- Rb3Li2I5 (space group Immm): PBEsol+D3(BJ) mean electron mass 0.27 electron masses
- MgHg2S3 (space group Cc): HSE06 hybrid DFT mean electron mass 0.16 electron masses
- Cu2ZnI2Cl2 (space group Cmm2): r2SCAN meta-GGA mean electron mass 0.28 electron masses
- Cd3In2GaP3Se3 (space group Cm): r²SCAN+SOC mean electron mass 0.08 electron masses
- BeMg4Se5 (space group I-4): MGGAC mean electron mass 0.42 electron masses
- Cs2K2ZnAs2 (space group R-3m): SOGGA mean electron mass 0.25 electron masses
- K2YBiTe4 (space group P2/m): v2-sregTM (remark: doubtful) mean electron mass 0.25 electron masses
- HfZrSnS6 (space group Cm): mBEEF mean electron mass 0.64 electron masses
- Li3ClI2 (space group Imm2): r²SCAN+D3(BJ) mean electron mass 0.41 electron masses
- Ag2CdSiSeTe3 (space group Cm): mBJ mean electron mass 0.16 electron masses
- K2Pt3Se4 (space group Fmmm): rSCAN mean electron mass 0.58 electron masses
- Hg2I4BrCl (space group P1): SCAN+rVV10 mean electron mass 0.68 electron masses
- AgBS2 (space group C2/c): r²SCAN+D3(BJ) (remark: doubtful: it relaxed to a cell whose proportions differ from the given one's by over 8%) mean electron mass 0.63 electron masses
- BeZn2SSe2 (space group Imm2): DFT-LDA mean electron mass 0.15 electron masses
- CsKO2 (space group C2/c): SCAN+rVV10 mean electron mass 0.94 electron masses
- HfHgS2 (space group P3m1): WC (remark: doubtful: the gap is so narrow that the bands may be inverted) mean electron mass 0.43 electron masses
- ZnAlAsSe (space group R3m): HSE06 hybrid DFT mean electron mass 0.14 electron masses
- Pb3Sn2SeTe4 (space group R-3m): r2SCAN meta-GGA (remark: doubtful) mean electron mass 0.14 electron masses
- YTiNO2 (space group I2_12_12_1): HSE06 hybrid DFT mean electron mass 0.74 electron masses
- Ca2MgBiAs (space group Cmc2_1): DFT (PBEsol) mean electron mass 0.31 electron masses
- CaRhO6Cl (space group P312): LAK (remark: doubtful) mean electron mass 1.47 electron masses
- MgNa2SnS4 (space group I-4): r2SCAN meta-GGA mean electron mass 0.39 electron masses
- Tl2Pb2S3 (space group C2/m): LDA (VWN) (remark: doubtful: the gap is so narrow that the bands may be inverted) mean electron mass 0.18 electron masses
- Na2LiInBr2Cl4 (space group P1): TASK mean electron mass 1.99 electron masses